Relaxed structures from a DFT study of these cases:
- Co(CO)3(NO) adsorbed on a full inhibitor layer of butanethiol (bound by BuSH → C4H9S* + ½ H2; 5.6 per nm²) on bare TiN(100)
- the reaction Co(CO)3(NO) → Co(CO)3* + NO* at a full inhibitor layer of butanethiol (bound by BuSH → C4H9S* + ½ H2; 5.6 per nm²) on bare TiN(100)
- the reaction Co(CO)3(NO) → O* + C3CoNO3* at a full inhibitor layer of butanethiol (bound by BuSH → C4H9S* + ½ H2; 5.6 per nm²) on bare TiN(100)
- the reaction [C4H9S]* + Co(CO)3(NO) → [C4H9S]Co(CO)2(NO)* + CO at a full inhibitor layer of butanethiol (bound by BuSH → C4H9S* + ½ H2; 5.6 per nm²) on bare TiN(100)
- Co(CO)3(NO) adsorbed on a full inhibitor layer of butanethiol (bound by BuSH → C4H9S* + ½ H2; 5.6 per nm²), less one molecule per cell, on bare TiN(100)
- the reaction [C4H9S]* + Co(CO)3(NO) → [C4H9S]Co(CO)2(NO)* + CO at a full inhibitor layer of butanethiol (bound by BuSH → C4H9S* + ½ H2; 5.6 per nm²), less one molecule per cell, on bare TiN(100)
- the reaction Co(CO)3(NO) → O* + C3CoNO3* at a full inhibitor layer of butanethiol (bound by BuSH → C4H9S* + ½ H2; 5.6 per nm²), less one molecule per cell, on bare TiN(100)

They can include metastable forms and reference structures, such as a clean host or a free molecule. Learned potentials proposed many of the starting structures, and made any amorphous part.

A slab (C43CoH90N81O4S10Ti80), relaxed in r2SCAN+rVV10 with the first 80 atoms held:
309
Lattice="13.3585 0 0 0 13.3585 0 0 0 32.5" pbc="T T F"
N 0 0 6
N 6.679 0 6
Ti 4.676 0.668 6
Ti 11.355 0.668 6
N 2.672 1.336 6
N 9.351 1.336 6
Ti 0.668 2.004 6
Ti 7.347 2.004 6
N 5.343 2.672 6
N 12.023 2.672 6
Ti 3.34 3.34 6
Ti 10.019 3.34 6
N 1.336 4.008 6
N 8.015 4.008 6
Ti 6.011 4.676 6
Ti 12.691 4.676 6
N 4.008 5.343 6
N 10.687 5.343 6
Ti 2.004 6.011 6
Ti 8.683 6.011 6
N 0 6.679 6
N 6.679 6.679 6
Ti 4.676 7.347 6
Ti 11.355 7.347 6
N 2.672 8.015 6
N 9.351 8.015 6
Ti 0.668 8.683 6
Ti 7.347 8.683 6
N 5.343 9.351 6
N 12.023 9.351 6
Ti 3.34 10.019 6
Ti 10.019 10.019 6
N 1.336 10.687 6
N 8.015 10.687 6
Ti 6.011 11.355 6
Ti 12.691 11.355 6
N 4.008 12.023 6
N 10.687 12.023 6
Ti 2.004 12.691 6
Ti 8.683 12.691 6
Ti 0 0 8.112
Ti 6.679 0 8.112
N 4.676 0.668 8.112
N 11.355 0.668 8.112
Ti 2.672 1.336 8.112
Ti 9.351 1.336 8.112
N 0.668 2.004 8.112
N 7.347 2.004 8.112
Ti 5.343 2.672 8.112
Ti 12.023 2.672 8.112
N 3.34 3.34 8.112
N 10.019 3.34 8.112
Ti 1.336 4.008 8.112
Ti 8.015 4.008 8.112
N 6.011 4.676 8.112
N 12.691 4.676 8.112
Ti 4.008 5.343 8.112
Ti 10.687 5.343 8.112
N 2.004 6.011 8.112
N 8.683 6.011 8.112
Ti 0 6.679 8.112
Ti 6.679 6.679 8.112
N 4.676 7.347 8.112
N 11.355 7.347 8.112
Ti 2.672 8.015 8.112
Ti 9.351 8.015 8.112
N 0.668 8.683 8.112
N 7.347 8.683 8.112
Ti 5.343 9.351 8.112
Ti 12.023 9.351 8.112
N 3.34 10.019 8.112
N 10.019 10.019 8.112
Ti 1.336 10.687 8.112
Ti 8.015 10.687 8.112
N 6.011 11.355 8.112
N 12.691 11.355 8.112
Ti 4.008 12.023 8.112
Ti 10.687 12.023 8.112
N 2.004 12.691 8.112
N 8.683 12.691 8.112
Ti 4.674 0.665 10.224
Ti 11.358 0.682 10.224
Ti 0.661 1.984 10.218
Ti 7.38 2.007 10.224
Ti 3.367 3.335 10.203
N 10.687 5.345 10.194
Ti 1.958 6.017 10.249
Ti 4.665 7.359 10.217
N 9.346 8.022 10.231
Ti 0.641 8.656 10.24
Ti 7.366 8.671 10.249
Ti 3.301 10.01 10.247
Ti 10.024 9.986 10.247
Ti 6.025 11.351 10.22
Ti 12.684 11.368 10.236
Ti 2.014 12.707 10.217
Ti 8.683 12.677 10.232
N 6.683 0.005 10.257
N 2.681 1.339 10.254
N 9.367 1.344 10.291
N 5.362 2.663 10.283
N 12.023 2.677 10.258
Ti 10.042 3.383 10.286
N 1.341 3.998 10.254
N 8.026 4.02 10.268
Ti 6.009 4.662 10.255
Ti 12.647 4.706 10.254
N 3.995 5.352 10.269
Ti 8.735 6.028 10.26
N 6.678 6.674 10.254
N 13.333 6.681 10.259
Ti 11.322 7.315 10.257
N 2.655 8.004 10.266
N 12.017 9.348 10.267
N 5.335 9.357 10.271
N 1.319 10.691 10.285
N 8.021 10.675 10.258
N 4.009 12.008 10.263
N 10.681 12.02 10.278
N 0.004 13.352 10.283
N 11.405 0.689 12.221
N 0.716 1.977 12.243
N 7.419 2.047 12.226
N 3.383 3.371 12.216
N 12.785 4.587 12.176
N 8.627 6.021 12.215
N 4.712 7.386 12.238
N 2.067 12.729 12.23
N 4.644 0.629 12.28
Ti 1.328 3.986 12.276
Ti 8.053 4.029 12.349
N 5.95 4.662 12.326
N 1.884 5.972 12.299
Ti 6.667 6.672 12.289
N 11.29 7.361 12.262
N 7.293 8.645 12.325
N 0.694 8.676 12.253
N 3.242 9.978 12.288
N 10.069 10.038 12.322
N 6.065 11.382 12.252
N 12.634 11.362 12.295
N 8.623 12.66 12.287
Ti 6.696 0.011 12.373
Ti 9.376 1.289 12.428
Ti 2.706 1.354 12.441
Ti 5.341 2.629 12.396
Ti 12 2.704 12.438
Ti 4 5.364 12.362
Ti 2.635 7.968 12.37
Ti 5.293 9.376 12.364
Ti 12.043 9.379 12.402
Ti 1.312 10.715 12.413
Ti 8.009 10.673 12.369
Ti 4.02 12.01 12.361
Ti 10.68 12.044 12.382
Ti 0.028 0.02 12.461
N 10.037 3.347 12.485
Ti 13.231 6.633 12.74
Ti 9.318 8.049 12.904
Ti 10.678 5.728 13.294
O 12.34 5.955 14.174
N 9.71 6.937 14.348
S 10.32 0.082 14.518
S 6.564 1.274 14.494
S 3.584 6.795 14.478
S 4.84 10.814 14.467
S 1.064 12.299 14.52
S 3.042 2.501 14.619
S 7.401 5.298 14.627
S 12.984 8.868 14.6
S 8.671 9.811 14.632
S 12.923 2.432 14.658
H 5.262 4.438 14.999
H 6.432 9.082 15.175
H 2.635 10.066 15.156
H 1.381 6.106 15.269
H 8.383 12.313 15.434
H 4.722 0.151 15.555
C 3.614 10.158 15.637
H 12.345 11.676 15.58
C 6.115 4.544 15.674
C 2.39 6.146 15.693
C 7.399 9.044 15.679
C 5.749 0.373 15.847
H 11.166 3.561 15.762
Co 9.299 5.708 15.804
H 7.685 7.996 15.778
H 11.058 8.115 15.777
C 9.107 13.039 15.809
H 6.441 3.534 15.919
H 2.693 5.118 15.904
H 3.945 9.149 15.889
H 11.262 9.838 15.949
C 0.019 11.781 15.918
H 6.261 12.77 15.926
H 8.583 0.618 15.995
C 11.78 2.708 16.034
C 11.802 8.888 15.985
H 1.526 1.384 16.056
H 11.115 1.841 16.083
C 2.543 1.746 16.199
H 0.39 10.788 16.171
C 9.043 4.038 16.262
H 3.177 0.884 16.411
C 10.943 5.782 16.424
O 8.774 2.976 16.601
H 3.063 11.985 16.621
H 6.067 6.372 16.838
H 1.872 7.934 16.768
H 12.89 0.253 16.915
C 5.723 5.337 16.923
H 7.106 10.789 16.882
C 3.554 11.04 16.876
H 4.632 5.404 16.951
O 11.93 5.809 16.994
C 2.429 7.01 16.95
C 7.331 9.727 17.034
H 10.04 11.496 16.986
H 5.206 2.021 17.108
H 1.858 3.538 17.146
H 3.465 7.309 17.147
C 9.769 12.553 17.09
C 0.105 12.704 17.125
C 5.835 1.128 17.162
C 8.684 6.612 17.24
H 4.574 11.294 17.178
H 6.86 1.482 17.311
C 2.602 2.76 17.334
H 3.577 3.264 17.339
H 13.09 3.831 17.32
C 12.456 8.702 17.344
H 1.14 13.019 17.282
H 10.699 13.106 17.256
C 12.463 2.938 17.37
H 13.004 7.76 17.375
H 5.291 9.297 17.53
H 13.193 9.487 17.516
H 8.316 9.682 17.514
H 13.138 2.107 17.582
H 1.817 10.133 17.759
H 0.868 5.975 18.028
H 6.398 8.034 17.977
C 6.279 9.117 17.952
C 2.845 10.373 18.047
H 7.861 12.348 18.036
C 6.186 4.71 18.236
C 1.904 6.293 18.186
H 11.968 11.609 18.236
H 4.37 0.003 18.263
H 5.791 3.691 18.291
H 10.727 3.843 18.291
H 7.274 4.604 18.256
H 2.484 5.376 18.321
O 8.509 6.944 18.323
H 10.698 7.936 18.307
H 3.32 9.41 18.254
H 5.97 12.69 18.329
C 8.843 12.754 18.286
C 5.422 0.278 18.357
H 8.697 0.472 18.431
H 10.841 9.673 18.367
C 12.958 12.04 18.405
C 11.466 3.071 18.52
C 11.415 8.744 18.457
H 10.896 2.138 18.614
H 1.355 1.681 18.709
C 2.352 2.127 18.7
H 0.253 11.201 18.651
H 3.048 1.298 18.846
H 2.41 12.2 19.141
H 1.438 8.068 19.347
C 2.855 11.217 19.313
H 12.242 0.473 19.4
H 4.634 5.629 19.435
C 2.01 7.143 19.445
C 6.355 9.656 19.373
H 6.274 10.747 19.391
C 5.719 5.496 19.453
H 6.173 6.487 19.49
H 9.452 11.04 19.467
H 3.05 7.418 19.641
C 9.329 12.12 19.579
C 12.907 12.987 19.594
C 5.672 0.966 19.69
H 3.876 11.374 19.667
H 0.538 0.033 19.822
H 6.734 1.19 19.818
H 5.126 1.909 19.761
C 12.142 3.418 19.839
H 1.727 3.889 19.805
H 12.654 4.382 19.763
H 7.309 9.392 19.836
C 2.479 3.102 19.862
H 3.461 3.583 19.867
C 12.004 8.635 19.855
H 10.29 12.534 19.89
H 12.513 7.679 19.991
H 5.555 9.253 19.999
H 12.733 9.428 20.043
H 12.889 2.67 20.114
H 2.294 10.735 20.118
H 1.636 6.61 20.322
H 5.975 4.98 20.381
H 8.616 12.286 20.39
H 5.357 0.339 20.529
H 12.548 12.479 20.491
H 11.226 8.71 20.618
H 11.42 3.486 20.654
H 2.354 2.592 20.82

A slab (C40H90N80S10Ti80), relaxed in r2SCAN+rVV10 with the first 80 atoms held:
300
Lattice="13.3585 0 0 0 13.3585 0 0 0 27.5" pbc="T T F"
N 0 0 6
N 6.679 0 6
Ti 4.676 0.668 6
Ti 11.355 0.668 6
N 2.672 1.336 6
N 9.351 1.336 6
Ti 0.668 2.004 6
Ti 7.347 2.004 6
N 5.343 2.672 6
N 12.023 2.672 6
Ti 3.34 3.34 6
Ti 10.019 3.34 6
N 1.336 4.008 6
N 8.015 4.008 6
Ti 6.011 4.676 6
Ti 12.691 4.676 6
N 4.008 5.343 6
N 10.687 5.343 6
Ti 2.004 6.011 6
Ti 8.683 6.011 6
N 0 6.679 6
N 6.679 6.679 6
Ti 4.676 7.347 6
Ti 11.355 7.347 6
N 2.672 8.015 6
N 9.351 8.015 6
Ti 0.668 8.683 6
Ti 7.347 8.683 6
N 5.343 9.351 6
N 12.023 9.351 6
Ti 3.34 10.019 6
Ti 10.019 10.019 6
N 1.336 10.687 6
N 8.015 10.687 6
Ti 6.011 11.355 6
Ti 12.691 11.355 6
N 4.008 12.023 6
N 10.687 12.023 6
Ti 2.004 12.691 6
Ti 8.683 12.691 6
Ti 0 0 8.112
Ti 6.679 0 8.112
N 4.676 0.668 8.112
N 11.355 0.668 8.112
Ti 2.672 1.336 8.112
Ti 9.351 1.336 8.112
N 0.668 2.004 8.112
N 7.347 2.004 8.112
Ti 5.343 2.672 8.112
Ti 12.023 2.672 8.112
N 3.34 3.34 8.112
N 10.019 3.34 8.112
Ti 1.336 4.008 8.112
Ti 8.015 4.008 8.112
N 6.011 4.676 8.112
N 12.691 4.676 8.112
Ti 4.008 5.343 8.112
Ti 10.687 5.343 8.112
N 2.004 6.011 8.112
N 8.683 6.011 8.112
Ti 0 6.679 8.112
Ti 6.679 6.679 8.112
N 4.676 7.347 8.112
N 11.355 7.347 8.112
Ti 2.672 8.015 8.112
Ti 9.351 8.015 8.112
N 0.668 8.683 8.112
N 7.347 8.683 8.112
Ti 5.343 9.351 8.112
Ti 12.023 9.351 8.112
N 3.34 10.019 8.112
N 10.019 10.019 8.112
Ti 1.336 10.687 8.112
Ti 8.015 10.687 8.112
N 6.011 11.355 8.112
N 12.691 11.355 8.112
Ti 4.008 12.023 8.112
Ti 10.687 12.023 8.112
N 2.004 12.691 8.112
N 8.683 12.691 8.112
Ti 4.667 0.661 10.232
Ti 11.371 0.679 10.228
Ti 0.644 1.996 10.242
Ti 7.367 2.016 10.227
Ti 3.346 3.334 10.222
Ti 10.03 3.312 10.245
Ti 6 4.663 10.24
Ti 12.698 4.664 10.223
N 10.684 5.34 10.238
Ti 1.989 6.006 10.231
Ti 8.67 6.021 10.215
Ti 4.69 7.349 10.225
Ti 11.346 7.36 10.216
Ti 0.679 8.689 10.222
Ti 7.331 8.677 10.23
Ti 3.325 10.009 10.232
Ti 10.026 10.024 10.22
Ti 12.677 11.345 10.24
Ti 6.024 11.36 10.22
Ti 2.02 12.699 10.225
Ti 8.68 12.692 10.239
N 6.679 0.009 10.264
N 2.666 1.34 10.264
N 9.361 1.325 10.276
N 5.35 2.661 10.277
N 12.022 2.676 10.254
N 1.338 3.996 10.271
N 8.02 4.014 10.274
N 4 5.348 10.265
N 6.677 6.668 10.269
N 13.349 6.681 10.259
N 2.674 8.003 10.267
N 9.34 8.025 10.258
N 12.027 9.346 10.266
N 5.336 9.358 10.264
N 1.33 10.695 10.264
N 8.019 10.68 10.266
N 4.012 12.011 10.269
N 10.684 12.03 10.272
N 0.007 13.344 10.277
N 11.417 0.679 12.249
N 7.419 2.042 12.245
Ti 10.683 5.349 12.221
N 4.617 0.631 12.287
N 0.633 1.975 12.308
N 3.382 3.369 12.251
Ti 1.339 3.981 12.328
N 5.948 4.643 12.298
N 12.696 4.712 12.311
N 1.924 5.974 12.282
N 8.728 6.047 12.262
N 11.279 7.326 12.255
N 4.731 7.376 12.255
N 0.72 8.71 12.274
N 7.279 8.651 12.288
N 3.271 9.982 12.287
N 10.074 10.045 12.261
N 12.621 11.317 12.294
N 6.073 11.385 12.251
N 2.065 12.719 12.263
N 8.618 12.655 12.295
Ti 6.686 0.013 12.373
Ti 2.678 1.347 12.416
Ti 9.387 1.307 12.387
Ti 5.35 2.646 12.378
N 10.018 3.342 12.392
Ti 8.016 4.033 12.393
Ti 3.996 5.366 12.37
Ti 6.698 6.643 12.379
Ti 13.35 6.685 12.365
Ti 2.676 7.988 12.369
Ti 9.328 8.052 12.368
Ti 12.033 9.312 12.359
Ti 5.335 9.367 12.368
Ti 1.331 10.698 12.38
Ti 8.028 10.664 12.368
Ti 4.025 11.999 12.37
Ti 10.673 12.028 12.389
Ti 0.017 13.329 12.373
Ti 12.028 2.688 12.509
S 10.251 0.039 14.536
S 6.367 1.373 14.48
S 3.564 6.744 14.488
S 12.897 7.926 14.516
S 8.927 9.411 14.53
S 4.948 10.75 14.496
S 0.971 12.008 14.517
S 2.588 2.545 14.597
S 7.552 5.377 14.575
S 12.219 2.939 14.842
H 5.425 4.341 14.849
H 10.744 6.895 14.866
H 9.836 2.683 15.118
H 1.391 5.887 15.112
H 6.739 8.553 15.082
H 2.774 9.957 15.186
H 8.251 12.201 15.236
H 12.204 11.124 15.29
H 4.346 0.412 15.384
H 10.347 4.331 15.478
C 6.235 4.576 15.547
C 11.654 7.003 15.473
H 0.79 1.325 15.639
C 10.606 3.277 15.616
C 2.345 6.027 15.633
H 12.063 6.001 15.646
C 7.675 8.688 15.635
C 3.747 10.066 15.676
C 13.199 11.249 15.731
C 8.906 12.958 15.681
H 8.32 0.515 15.789
C 5.34 0.629 15.785
H 6.647 3.622 15.874
H 2.712 5.036 15.904
H 8.03 7.692 15.91
H 4.093 9.063 15.934
H 0.229 10.249 15.944
C 1.75 1.71 15.983
H 5.808 13.031 16.031
H 2.365 0.85 16.265
H 5.559 6.403 16.497
H 1.734 7.865 16.557
H 10.84 8.646 16.584
H 7.007 10.492 16.578
H 3.172 11.897 16.634
C 5.67 5.343 16.739
H 4.706 2.433 16.769
H 0.941 3.501 16.82
C 11.319 7.682 16.792
H 12.561 12.999 16.795
H 4.65 4.966 16.893
C 2.172 6.908 16.86
C 7.448 9.535 16.875
C 3.643 10.948 16.911
C 5.274 1.528 17.012
H 9.749 11.475 16.99
C 13.141 12.091 16.998
C 9.415 12.515 17.045
C 10.656 2.934 17.093
H 9.48 6.615 17.113
H 10.954 1.885 17.207
C 1.553 2.657 17.154
H 6.289 1.856 17.269
H 8.557 2.542 17.277
H 3.159 7.131 17.284
H 12.246 7.901 17.334
H 8.412 9.759 17.346
H 4.65 11.192 17.267
H 0.793 12.426 17.256
H 10.291 13.11 17.321
H 5.576 8.63 17.416
H 2.521 3.07 17.468
H 0.332 5.992 17.506
H 11.436 3.529 17.585
H 9.002 4.206 17.569
C 10.409 6.82 17.659
H 1.859 10.026 17.671
C 9.312 3.175 17.761
H 10.882 5.844 17.817
H 7.446 12.13 17.832
C 1.31 6.252 17.931
C 6.549 8.826 17.88
H 11.562 10.955 17.933
H 3.659 0.486 17.985
H 13.282 1.551 17.994
H 7.386 5.686 18.013
C 2.859 10.283 18.035
C 6.421 5.168 18.052
H 6.982 7.846 18.101
C 8.346 12.679 18.123
H 8.053 0.376 18.171
C 4.666 0.838 18.227
H 6.653 4.107 18.194
H 1.77 5.305 18.227
C 12.552 11.342 18.189
C 0.873 1.975 18.335
H 3.338 9.332 18.293
H 13.172 10.464 18.405
H 5.252 13.3 18.462
H 1.482 1.128 18.671
H 0.645 8.079 18.903
H 9.66 8.454 18.87
C 10.099 7.462 19.004
H 5.968 10.601 18.993
H 2.275 12.11 19.046
H 5.309 6.708 19.11
H 4.023 2.647 19.231
H 13.34 3.752 19.202
C 5.6 5.663 19.237
C 1.131 7.133 19.159
C 6.356 9.597 19.178
H 11.865 13.115 19.232
C 9.339 2.908 19.258
H 4.68 5.079 19.334
C 2.751 11.154 19.277
C 4.613 1.752 19.443
C 12.463 12.221 19.43
H 9.643 1.879 19.469
C 0.618 2.917 19.505
H 9.168 11.184 19.463
C 8.815 12.218 19.495
H 9.399 6.861 19.588
H 2.098 7.374 19.609
H 11.011 7.583 19.593
H 5.616 2.081 19.73
H 8.359 3.066 19.717
H 7.302 9.705 19.713
H 3.738 11.372 19.692
H 0.095 12.558 19.744
H 10.051 3.57 19.758
H 5.655 9.088 19.844
H 1.553 3.337 19.886
H 0.523 6.639 19.92
H 9.643 12.831 19.855
H 2.159 10.668 20.057
H 6.149 5.58 20.177
H 8.012 12.273 20.233
H 4.164 1.253 20.304
H 0.124 2.401 20.331
H 12.005 11.692 20.268

A slab (C43CoH90N81O4S10Ti80), relaxed in r2SCAN+rVV10 with the first 80 atoms held:
309
Lattice="13.3585 0 0 0 13.3585 0 0 0 32.5" pbc="T T F"
N 0 0 6
N 6.679 0 6
Ti 4.676 0.668 6
Ti 11.355 0.668 6
N 2.672 1.336 6
N 9.351 1.336 6
Ti 0.668 2.004 6
Ti 7.347 2.004 6
N 5.343 2.672 6
N 12.023 2.672 6
Ti 3.34 3.34 6
Ti 10.019 3.34 6
N 1.336 4.008 6
N 8.015 4.008 6
Ti 6.011 4.676 6
Ti 12.691 4.676 6
N 4.008 5.343 6
N 10.687 5.343 6
Ti 2.004 6.011 6
Ti 8.683 6.011 6
N 0 6.679 6
N 6.679 6.679 6
Ti 4.676 7.347 6
Ti 11.355 7.347 6
N 2.672 8.015 6
N 9.351 8.015 6
Ti 0.668 8.683 6
Ti 7.347 8.683 6
N 5.343 9.351 6
N 12.023 9.351 6
Ti 3.34 10.019 6
Ti 10.019 10.019 6
N 1.336 10.687 6
N 8.015 10.687 6
Ti 6.011 11.355 6
Ti 12.691 11.355 6
N 4.008 12.023 6
N 10.687 12.023 6
Ti 2.004 12.691 6
Ti 8.683 12.691 6
Ti 0 0 8.112
Ti 6.679 0 8.112
N 4.676 0.668 8.112
N 11.355 0.668 8.112
Ti 2.672 1.336 8.112
Ti 9.351 1.336 8.112
N 0.668 2.004 8.112
N 7.347 2.004 8.112
Ti 5.343 2.672 8.112
Ti 12.023 2.672 8.112
N 3.34 3.34 8.112
N 10.019 3.34 8.112
Ti 1.336 4.008 8.112
Ti 8.015 4.008 8.112
N 6.011 4.676 8.112
N 12.691 4.676 8.112
Ti 4.008 5.343 8.112
Ti 10.687 5.343 8.112
N 2.004 6.011 8.112
N 8.683 6.011 8.112
Ti 0 6.679 8.112
Ti 6.679 6.679 8.112
N 4.676 7.347 8.112
N 11.355 7.347 8.112
Ti 2.672 8.015 8.112
Ti 9.351 8.015 8.112
N 0.668 8.683 8.112
N 7.347 8.683 8.112
Ti 5.343 9.351 8.112
Ti 12.023 9.351 8.112
N 3.34 10.019 8.112
N 10.019 10.019 8.112
Ti 1.336 10.687 8.112
Ti 8.015 10.687 8.112
N 6.011 11.355 8.112
N 12.691 11.355 8.112
Ti 4.008 12.023 8.112
Ti 10.687 12.023 8.112
N 2.004 12.691 8.112
N 8.683 12.691 8.112
Ti 11.381 0.676 10.227
N 2.656 1.348 10.243
N 9.34 1.33 10.24
Ti 0.66 2.019 10.195
Ti 7.325 2.017 10.209
N 12.02 2.672 10.248
Ti 3.348 3.33 10.226
Ti 10.042 3.344 10.237
N 1.349 4.021 10.247
Ti 5.998 4.661 10.236
Ti 12.698 4.658 10.239
Ti 2.006 6.007 10.207
Ti 8.717 6.013 10.237
Ti 4.703 7.335 10.213
Ti 0.656 8.69 10.223
Ti 7.37 8.664 10.245
Ti 3.346 10.016 10.227
Ti 5.998 11.363 10.22
Ti 1.973 12.719 10.231
Ti 8.681 12.656 10.247
N 6.659 0.004 10.269
N 13.345 0.006 10.264
Ti 4.617 0.66 10.265
N 5.334 2.651 10.27
N 8.016 4.01 10.261
N 4.014 5.34 10.264
N 10.703 5.333 10.28
N 0.006 6.68 10.262
N 6.698 6.66 10.281
Ti 11.372 7.329 10.264
N 2.681 8.009 10.256
N 9.371 8.008 10.268
N 5.357 9.346 10.256
N 12.022 9.355 10.279
Ti 10.023 10.001 10.254
N 1.332 10.691 10.267
N 8.007 10.673 10.288
Ti 12.662 11.375 10.256
N 3.985 12.019 10.274
N 10.673 12.016 10.267
N 0.688 2.107 12.133
N 11.269 0.69 12.222
Ti 9.337 1.355 12.222
N 7.381 2.036 12.246
N 3.383 3.331 12.245
N 5.974 11.415 12.242
N 1.991 12.734 12.192
N 4.522 0.644 12.3
N 9.975 3.291 12.291
N 5.967 4.63 12.289
N 12.748 4.651 12.254
N 2.03 6.005 12.264
N 8.752 6.023 12.275
N 4.724 7.363 12.255
Ti 2.695 7.995 12.272
N 7.37 8.619 12.283
N 0.701 8.709 12.292
N 3.383 9.944 12.267
N 10.004 10.016 12.324
Ti 5.324 2.601 12.366
Ti 7.988 4.006 12.413
Ti 1.391 4.065 12.381
Ti 10.713 5.263 12.384
Ti 6.71 6.642 12.352
N 11.402 7.316 12.384
Ti 5.349 9.353 12.396
Ti 12.063 9.351 12.36
Ti 7.966 10.64 12.365
Ti 1.348 10.678 12.374
N 12.692 11.386 12.356
Ti 3.942 12.02 12.382
N 8.629 12.689 12.379
Ti 6.676 13.354 12.37
Ti 4.051 5.36 12.495
Ti 0.019 6.698 12.484
Ti 10.589 12.025 12.456
Ti 13.313 0.021 12.572
Ti 9.383 8.012 12.556
Ti 2.48 1.407 12.689
Ti 12.136 2.581 12.728
O 0.857 0.715 14.139
N 12.899 1.139 14.06
S 6.268 1.264 14.488
O 12.55 9.513 14.464
S 6.085 10.256 14.547
S 2.34 11.479 14.47
S 2.352 3.168 14.558
S 11.639 4.072 14.571
S 7.892 5.082 14.586
S 4.263 6.419 14.686
S 0.687 6.579 14.732
S 9.487 8.692 14.828
S 10.519 12.358 14.889
H 8.135 12.679 15.026
H 3.365 9.409 15.179
H 4.096 0.512 15.268
C 12.446 10.372 15.273
H 9.626 3.11 15.514
H 5.956 4.109 15.631
H 11.985 7.483 15.611
C 2.64 10.1 15.618
C 5.119 0.46 15.656
H 6.759 8.252 15.715
H 1.691 9.562 15.703
C 8.901 12.38 15.743
H 5.398 12.761 15.709
H 11.068 2.096 15.768
H 0.423 2.348 15.753
C 10.683 3.122 15.797
H 7.4 3.16 15.921
C 7.012 4.181 15.899
C 1.216 3.062 15.978
H 0.762 4.056 16.035
H 9.921 6.637 16.006
C 12.801 6.889 16.023
C 6.123 9.105 15.955
H 8.716 11.342 16.023
H 2.605 5.451 16.101
H 5.11 8.719 16.067
C 3.673 5.636 16.225
C 9.336 7.532 16.227
H 4.168 4.671 16.349
H 12.399 5.905 16.274
H 8.297 7.211 16.293
Co 12.035 11.656 16.299
H 8.562 0.932 16.684
C 0.074 12.6 16.794
C 5.232 1.131 17.018
H 4.805 2.138 16.96
C 3.083 10.65 16.982
H 3.032 11.739 16.958
C 8.95 13.302 16.959
H 9.997 0.088 17.243
H 2.35 1.709 17.19
C 10.903 3.747 17.169
H 10.473 4.755 17.18
C 7.221 4.853 17.245
H 6.819 5.871 17.215
H 1.164 7.482 17.184
H 3.474 7.522 17.226
C 6.57 9.846 17.206
H 7.647 10.005 17.165
H 4.131 10.404 17.155
H 6.126 10.847 17.201
O 1 13.134 17.224
H 6.292 1.261 17.258
C 1.907 2.7 17.281
H 11.978 3.874 17.325
C 0.073 7.543 17.254
H 13.19 8.611 17.268
H 8.295 4.956 17.429
C 3.92 6.54 17.423
H 2.719 3.401 17.495
H 4.992 6.715 17.543
C 9.775 8.18 17.533
H 10.846 8.395 17.507
H 9.289 9.151 17.653
H 1.185 10.373 17.944
C 11.332 11.313 17.865
H 3.496 0.255 17.954
H 7.14 12.685 17.969
C 4.568 0.349 18.145
C 2.239 10.158 18.15
H 10.734 1.904 18.247
H 0.051 2.082 18.166
H 9.25 2.828 18.193
H 5.508 4.002 18.226
H 2.315 9.069 18.221
H 4.957 12.683 18.154
C 8.213 12.743 18.17
C 10.335 2.921 18.312
H 8.545 11.715 18.326
C 0.903 2.717 18.43
H 6.961 3.05 18.383
C 6.587 4.079 18.392
H 0.508 3.735 18.536
H 5.109 8.963 18.507
C 6.187 9.15 18.505
H 0.012 5.865 18.592
H 2.26 5.87 18.619
H 9.926 6.324 18.61
H 11.9 6.797 18.57
C 12.987 6.892 18.56
H 6.661 8.164 18.552
C 3.346 5.975 18.721
H 8.359 7.069 18.704
C 9.428 7.292 18.725
H 3.731 4.963 18.883
O 10.993 10.991 18.923
C 8.468 0.175 19.445
H 8.141 1.214 19.352
H 2.492 11.873 19.445
C 4.803 0.997 19.501
H 4.432 2.024 19.512
C 2.646 10.791 19.472
H 9.535 0.185 19.683
H 5.868 1.028 19.74
H 1.869 1.239 19.681
C 10.666 3.508 19.677
C 6.865 4.706 19.75
C 6.56 9.97 19.733
H 3.702 10.612 19.691
H 6.052 10.939 19.721
C 1.487 2.259 19.757
H 11.748 3.546 19.83
H 10.287 4.527 19.778
H 6.54 5.748 19.776
C 0.089 7.664 19.787
H 1.176 7.728 19.828
H 3.328 7.862 19.805
H 13.061 8.687 19.767
H 7.632 10.169 19.767
C 3.677 6.835 19.935
H 7.935 4.692 19.974
H 2.311 2.904 20.07
H 4.755 6.882 20.1
C 9.792 7.902 20.071
H 10.856 8.13 20.132
H 9.256 8.838 20.234
H 4.295 0.452 20.3
H 2.061 10.39 20.302
H 7.941 13.092 20.293
H 0.734 2.275 20.547
H 10.235 2.91 20.483
H 6.347 4.174 20.551
H 13.106 7.192 20.711
H 6.284 9.457 20.657
H 3.216 6.439 20.842
H 9.542 7.224 20.89
